1. spinel CuCo2Se4: PBE ΔEf -0.32 eV per atom
2. GeZrN2 [R-3m, No. 166]: SevenNet-l3i5 (machine-learned potential) Voigt–Reuss–Hill shear modulus 26.32 GPa, VRH Young's modulus 75.41 GPa, elastic stiffness constant C11 319.5 GPa, elastic stiffness constant C12 164.2 GPa, elastic stiffness constant C13 142.8 GPa, elastic stiffness constant C33 201.3 GPa
3. Na4SiGeO6 [Cm], at 6 GPa: PBEsol0 calculated lowest direct bandgap 6.288 eV
4. HfZrNbN3 [Imm2, No. 44]: PBEsol volume 11.2 Å3/atom
5. HfVN2 [P4/mmm, No. 123]: PBE (remark: not the ground state; without LO-TO splitting) top zone-centre optical mode 541 1/cm
6. MgCdZn2O4 [Amm2, No. 38], uniaxially strained by -1% along [100]: MACE-MPA-0 (machine-learned potential) volume 14.0 Å3/atom
7. In5PAs2Sb2 [R3m, No. 160]: PET-OMat-S (machine-learned potential) frequency of the lowest Γ-point optical mode (negative values denote imaginary frequencies) 25.83 1/cm
8. Pb2ZrGeO6 [Amm2, No. 38]: revPBE volume 14.5 Å3/atom
9. LaMn2Li3 [P6/mmm, No. 191], uniaxially strained by -1.2% along [1-100]: PW91 net spin moment 0.00 μB/atom
10. cubic tungstic oxide: WC total-energy difference E − E_Im-3 0.14 meV per atom
11. Li2MgZrO4 [I-4m2, No. 119], uniaxially strained by +1.6% along [001]: PET-MAD-S 1.6 (machine-learned potential) frequency of the lowest Γ-point optical mode (negative values denote imaginary frequencies) -110.3 1/cm
12. AsS [Fm-3m]: MS2 calculated band gap 0.00 eV [experimental value: AsS (α-realgar, P21/c): band gap 2.4 eV]
13. Ir2CrO6 [P42/mnm]: PBE+U ΔEf -1.58 eV per atom
14. Ga2NP [P-3m1], on the lattice of Al2NP: rev-vdW-DF2 mean NN distance 2.220 Å, mean Ga-site bond distance (CN = 3) 2.125 Å
15. Sc3Y2AlN6 [Cm, No. 8]: PBEsol (remark: doubtful: the gap is so narrow that the bands may be crossed or inverted) calculated band gap 0.10 eV
16. W3MoO12 [P4, No. 75], -3% strain along the [001] axis, no transverse cell relaxation: PBE calculated lowest direct bandgap 0.598 eV